Computed values

Crystal; Space group; Case; Functional; Remark; Result
CH3CH2OH adsorbed on Ru(0001); -; -; optB88-vdW//rev-vdW-DF2; the same calculation in rev-vdW-DF2 missed its lab check; "surface binding energy of the adsorbate, Eb (negative if bound) -0.88 eV; ΔEf (vs. CH4(g), H2O(g), H2(g)) 0.77 eV"
monoclinic HfO2; -; vacancy–titanium defect pair (Va_{O}–Ti_{Hf}), charge +1, spin 1/2, on the O site with 3 Hf at a mean 2.08 Å, about C1 symmetry, nucleus: O with 1 Ti at 2.12 Å and 3 Hf at 2.13 to 2.21 Å, 2.12 Å from the atom with the most spin; DD-PBE0 on HSE06 geometries; -; "a_iso(¹⁷O) -4.33 MHz; oxygen-17 anisotropic hyperfine constant b, defined by A∥ = a + 2b -2.71 MHz; ¹⁷O quadrupole coupling constant 0.49 MHz; net unpaired spin inside the atomic Voronoi polyhedron 0.017 electrons"
amorphous oxide of Ga and Zn in the atomic ratio 5:1; -; "Zn atom (bonded to 5 O; 3.77 Å from the defect) at an O vacancy holding one H (charge +1; as H on metal; the missing O was bonded to 3 Ga; nearest metals Ga at 2.0 Å, Ga at 2.4 Å, Ga at 2.5 Å, Ga at 3.1 Å and Zn at 3.5 Å)"; HSE06 on r2SCAN geometries; "such values missed their lab check; a learned potential made the glass"; ⁶⁷Zn quadrupolar coupling constant C_Q -19.0 MHz
4H-SiC(0001), with one OH on each top Si atom; -; "Br atom (bonded to Hf; accepting an H bond from O; one of 4 alike) of intact adsorbed HfBr4, coverage 1.02 per nm²"; PBEsol ΔSCF on r2SCAN+rVV10 geometries; "its lab check passed, but had no case like this; an idealized termination"; Br 3d5/2 core ionization energy (relative to the vacuum level of the surface with no adsorbate, calibrated using one experimental peak) 72.83 eV
amorphous In-Ga-Zn oxide (In:Ga:Zn = 1:2:1); -; "O vacancy (charge +1; the missing O was bonded to 1 In, 1 Ga and 1 Zn; nearest metals Ga at 1.9 Å, Zn at 2.0 Å, In at 2.6 Å, In at 3.1 Å and Ga at 3.4 Å)"; HSE06 on r2SCAN geometries; "not checked against measurements; a learned potential made the glass; this form is never the stable one in HSE06"; "RMS field spread σB of the whole In, Ga and H EPR hyperfine pattern about its center of gravity 773.8 mT; residual In, Ga and H hyperfine-induced ESR width without the dominant nucleus (SD of the full spectrum about its centre) 17.7 mT; participation ratio P of the spin distribution (~170-atom cell, whole cell = 1) 0.023"
reaction Ti(CH3)2(Cp)* → Ti(CH3)(Cp)* + CH3* on Si-terminated C49-TiSi2(021) (axes a < c < b); -; -; harmonic transition-state theory on optB88-vdW//rev-vdW-DF2; the same calculation in rev-vdW-DF2 missed its lab check on barriers; "log10(k1/s⁻¹), forward step, T = 200 °C 5.4; log10(k1/s⁻¹), forward step, T = 300 °C 6.6; log10(k1/s⁻¹), forward step, T = 400 °C 7.5; log₁₀(k_−1/s⁻¹), reverse step, per site with θ = 1 for each reacting adsorbate, T = 300 °C -2.8"
a 4-atom Rh cluster on monolayer 1T-PtSe2; -; lowest form found, unreacted with the surface; r2SCAN+rVV10; "this method missed its lab check; rests on an intact structure that is metastable against reacting with the surface"; "average adatom–adatom binding energy per atom of the cluster, isolated-adatom reference (positive = attractive) 0.66 eV; energy to remove one atom from the cluster as an isolated adatom 1.28 eV; per-atom energy with the bulk metal as zero 2.18 eV; average energy per atom needed to remove all atoms of the cluster from the surface to vacuum as free atoms 3.60 eV; fragmentation energy into adsorbed clusters of 2 and 2 atoms 1.74 eV"
gas-phase dissociation InHMe⁺ → InMe⁺ + H; -; -; ωB97M-V//ωB97X-D3(BJ); not checked against measurements; dissociation energy at 0 K 2.61 eV
CH3I* -> CH3* + I* on γ-TiAl(110) with Al termination; -; -; harmonic transition-state theory on r2SCAN+rVV10//rev-vdW-DF2; "the same calculation in rev-vdW-DF2 missed its lab check on barriers; the slab's lower magnetic state isn't used"; "log10(k1/s⁻¹), forward step, T = 200 °C 5.3; log10(k1/s⁻¹), forward step, T = 300 °C 6.5; log10(k1/s⁻¹), forward step, T = 400 °C 7.4; log₁₀(k_−1/s⁻¹), reverse step, per site with θ = 1 for each reacting adsorbate, T = 300 °C -3.9; log10 γ at 300 °C, γ = reaction probability per gas-surface collision -4.8"
gas-phase bond fission of IrOF yielding IrO + F; -; -; PBE0-D3(BJ)//ωB97X-D3(BJ); "not checked against measurements; a ground state's spin is unsure"; BDE at 0 K 5.00 eV
thermal ALD process for RuAl with RuO4 as the first precursor and AlH(CH3)2 as the second reactant on Al-terminated RuAl(100); -; doses: 10 Pa for 2 s then 100 Pa for 10 s, with 5 s purges; a mean-field microkinetic model on RPBE//rev-vdW-DF2 (worse than guessing on published processes); "this model missed its lab check; saturation is unsure, as dense layers rebuild the surface; no growth of RuAl, with solid Al2O3 favoured; that may be false, as this functional puts deposition too far uphill; the co-reactant alone keeps depositing its own metal; not yet steady"; "net Al deposition per ALD cycle at 300 °C -0.022 atoms/nm²; net Ru deposition per ALD cycle at 300 °C 0.00 atoms/nm²"
amorphous Si3N4 with 4.3×10¹⁴ cm⁻² NH2 and 4.3×10¹⁴ cm⁻² NH; -; "reaction C5HF6O2* + H2 → Hhfac + H* at a full inhibitor layer of hexafluoroacetylacetone (enol) (bound by Hhfac + NH2* → C5HO2F6* + NH3; 1.7 per nm²), 1.16 nm² cell, gas at 10 Pa"; transition-state theory on r2SCAN+rVV10; "this method missed its lab check on layers' densities and losses; its edge-sharing tetrahedra may be unusually reactive; one patch of a glass that a learned potential made; the slab has a lower form"; "log10(r_net / s⁻¹) per site at 150 °C, competing reactions neglected -21.8; log10(r_net / s⁻¹) per site at 250 °C, competing reactions neglected -17.3; log10(r_net / s⁻¹) per site at 350 °C, competing reactions neglected -14.2; log10(r_net / s⁻¹) per site at 450 °C, competing reactions neglected -12.0"
amorphous In-Ga-Zn oxide (In:Ga:Zn = 1:1:4); -; "O atom (bonded to 1 Ga and 3 Zn; 3.85 Å from the defect) at an O vacancy (charge 0; the missing O was bonded to 1 In, 1 Ga and 1 Zn; nearest metals In at 1.9 Å, Zn at 2.0 Å, Ga at 2.0 Å, Zn at 3.2 Å and Zn at 3.3 Å)"; HSE06 on r2SCAN geometries; "such values missed their lab check; a learned potential made the glass; it may ionize in a larger cell"; ¹⁷O C_Q 1.43 MHz
aqueous-phase hydrolysis by H2O of the Si–N bond of the SiO_xN_y model cluster Si(OSiH3)2(OH)-NHSiH3; -; 3 further explicit waters, in pure water, an alternative to the lowest path found, associative path; ωB97M-V/C-PCM//B3LYP-D4; "this method missed its lab check; ωB97M-V's Si-N barriers are far below those from measured etch rates"; largest free energy barrier at 25 °C measured from the reactants or any preceding minimum 92.1 kJ/mol
W; Im-3m, cubic; step edge parallel to [1-10] between (110) terraces, unreconstructed, one layer high, from the vicinal (7 7 -2) surface with terraces 11.1 Å wide, for the W atom with 7 neighbours within 3.28 Å; PBEsol; -; "atomic shift from the bulk-truncated position perpendicular to the vicinal plane (positive toward the vacuum) -0.22 Å; average change from bulk in the lengths of bonds to neighboring atoms -4.0 %; occupied d-band center relative to the Fermi level -2.11 eV"
gas-phase dissociative ionization e⁻ + Rh(iPr-amd)(CO) → Rh(iPr-amd)⁺ + CO + 2 e⁻; -; iPr-amd: N,N'-diisopropylacetamidinato; B2GP-PLYP-D3(BJ)//ωB97X-D3(BJ); not checked against measurements; thermochemical threshold Eth(0 K) 8.80 eV
the reaction MoH2Cp2(g) + 5/6 (CH3)3CNH2(g) → Mo(s) + 7/3 cyclo[CH2CH2CH2CHCH](g) + 5/6 CH3CN(g); -; -; RPBE//rev-vdW-DF2; this method missed its lab check, putting depositions too far uphill; "ΔE_rxn (electronic) -0.45 eV; reaction free energy at 200 °C with each gas at 1 bar -1.50 eV; reaction free energy at 300 °C with each gas at 1 bar -1.73 eV; reaction free energy at 400 °C with each gas at 1 bar -1.96 eV"
gas-phase dissociative electron attachment e⁻ + ZnH(hmds) → ZnH⁻ + hmds; -; hmds: bis(trimethylsilyl)amido; B2GP-PLYP-D3(BJ)//ωB97X-D3(BJ); not checked against measurements; thermochemical threshold Eth(0 K) 3.44 eV
gas-phase ion-pair formation e⁻ + MoCpH(CO)3 → MoCp(CO)3⁺ + H⁻ + e⁻; -; -; r2SCAN-D4//ωB97X-D3(BJ); not checked against measurements; thermochemical threshold Eth(0 K) 9.58 eV
amorphous SiO2 bearing 4.1 silicon-bound CH3 groups per square nanometer; -; "surface O atom (bonded to Si, and to Hf of the adsorbate; 0.7 Å below the adsorbate-free surface's top heavy atom) beside reacted HfI4 (split into HfI3 (on O) and I (on Si)), coverage 0.69 per nm²"; PBEsol ΔSCF on r2SCAN+rVV10 geometries; "its lab check passed, but had no case like this; one small patch, and a learned potential made the glass; other products may be lower"; "O 1s core ionization energy (relative to the vacuum level of the surface with no adsorbate, calibrated using one experimental peak) 536.49 eV; O 1s relative binding energy (substrate line set to zero) -0.81 eV"
monoclinic ZrO2; P2_1/c, monoclinic; hydrogen interstitial (H_{i}), in its lowest form at each charge; HSE06; not checked against measurements; "defect level E(+1/-1) − Ev, hydrostatic strain with ΔV/V₀ = -1.5% 4.055 eV; defect level E(+1/-1) − Ev, hydrostatic strain with ΔV/V₀ = +1.5% 4.016 eV; thermodynamic transition level ε(+1/-1) relative to the valence band maximum under +2% biaxial strain in the (001) plane 3.967 eV; defect level E(+1/-1) − Ev, uniaxially stressed along [100] to -1% strain 4.075 eV; defect level E(+1/-1) − Ev, uniaxially stressed along [100] to +1% strain 3.977 eV"
InGaZnO4; P2/m, monoclinic; oxygen–magnesium defect pair (O_{i}–Mg_{Zn}), Ga and Zn ordered in rows, charge -2; r2SCAN; -; Ga Bader charge (one atom, 3.6 Å from the defect center) 1.91 e
PH adsorbed on Al/Ir-terminated IrAl(110); -; -; optB88-vdW//rev-vdW-DF2; the same calculation in rev-vdW-DF2 missed its lab check; E_form using PH3 gas and H2 gas as references -1.36 eV
MgO; -; boron on the magnesium site (B_{Mg}), charge -1, B relaxed off the site, no free-carrier scattering; PBEsol (partly with r2SCAN force constants) + T-matrix and Boltzmann transport; "the same calculation in r2SCAN missed its lab check on dopants that give free carriers; the defect's scattering is probably a little low"; "lattice thermal conductivity at 300 K for a defect concentration of 1 × 10¹⁷ cm⁻³ 54.2 W/m-K; lattice thermal conductivity at 300 K for a defect concentration of 1 × 10¹⁸ cm⁻³ 53.9 W/m-K; lattice thermal conductivity at 300 K for a defect concentration of 1 × 10¹⁹ cm⁻³ 50.9 W/m-K; lattice heat conductivity for 1 × 10²⁰ defects per cubic centimetre at 300 K 36.5 W/m-K; κL at 300 K with 1 × 10²¹ defects/cm³ 15.8 W/m-K"